Calculated properties

DFT-LDA predicts that Hf-alloyed SrTiO3 perovskite with 5 Hf on the Ti sublattice per 8 formula units (single quasirandom supercell with P1 symmetry at zero stress, pseudocubic axes a, b, c from shortest to longest) (remark: the same calculation in r2SCAN+rVV10 missed its lab check; the cell is polar, so this may be a frozen ferroelectric's response; omits the quantum motion that keeps real SrTiO3 non-polar) has an a-axis soft-mode frequency of 224 cm⁻¹, a frequency of the soft mode polarized along b of 75 cm⁻¹, a wavenumber of the soft transverse optical phonon polarised along c of 71 cm⁻¹, a proportion of the ionic dielectric response along a arising from the soft phonon of 0.16, a soft-mode fraction of the ionic dielectric constant along b of 0.08 and a fractional soft-mode contribution to ε_ion along c of 0.14. DFT-LDA predicts that wurtzite AlN with In on 41.7% of the cation sites (stress-free, one quasi-random Al28In20N48 cell, uniform polarization reversal through the layered hexagonal structure) (remark: not checked against measurements) has an energy barrier to polarisation reversal, ΔEb of 329.7 meV per formula unit, a total energy change on polarization reversal with the dopant configuration frozen of -1.3 meV per formula unit and a ½ΔP on switching, c-axis component of 125.6 μC/cm². DFT-LDA gives antipolar orthorhombic Pbca HfO2 with cation fractions of 6.25% gadolinium and 6.25% niobium (fully relaxed Hf28Gd2Nb2O64 supercell, one special quasi-random structure) (remark: not checked against measurements) a shortest axis of the pseudocubic unit cell of 4.966 angstrom, a bpc (apc ≤ bpc ≤ cpc) of 5.017 angstrom and a maximum pseudocubic lattice parameter of 5.186 angstrom. transition-state theory on HSE06-D3(BJ)//r2SCAN+rVV10 predicts that the reaction OH* + pyrrole → NC4H4* + H2O on amorphous SiO2 with 4.1 OH per 100 Å² of surface (surface cell area 1.45 nm², p = 10 Pa) (remark: r2SCAN+rVV10 missed its lab check on sticking probabilities; an approximate top, which may be no true saddle; one patch of a glass that a learned potential made; the slab has a lower form) has a log10 kr (reverse reaction, kr in s⁻¹) at 250 °C of 9.7 and a log10 of the reactive uptake coefficient at 250 °C of -12.5. B3LYP-D4/C-PCM with 12 explicit outer waters predicts that [SeO4]2− in water (T-4 geometry, singlet spin state) has a ⟨r(Se–O_oxo)⟩ of 1.662 angstrom, a mean number of H-bonds donated by the solute to the outer waters of 0.0 and an average number of solute–outer water hydrogen bonds with the solute as acceptor of 9. PBEsol ΔSCF on r2SCAN+rVV10 geometries predicts that an N atom (bonded to 2 C and Sn; one of 2 alike) of intact adsorbed Sn(NMe2)4 on bare Ru(0001) (coverage 0.99 per nm²) (remark: not checked against measurements; partly dissociated, with a bond stretched by over 18%; at best metastable, as a reacted form is lower) has a ΔBE(N 1s) relative to N bound to 2 C and Sn in TDMASn vapor after adding the pre-adsorption work function φ of -0.93 eV. r2SCAN meta-GGA gives Mg and Si co-doped wurtzite GaN (12.5% and 12.5% of cation sites, respectively) (fully relaxed Ga36Mg6Si6N48 supercell, one special quasi-random structure) (remark: not checked against measurements) a lattice constant a of 3.175 angstrom and a lattice parameter c of 5.152 angstrom. r2SCAN meta-GGA gives indium-doped Al0.75Sc0.25N, hexagonal BN-like polymorph with planarity enforced, 12.5% cation-site doping (fully relaxed Al30Sc12In6N48 supercell, one special quasi-random structure) (remark: not checked against measurements) a lattice constant a of 3.452 angstrom and a lattice parameter c of 4.364 angstrom.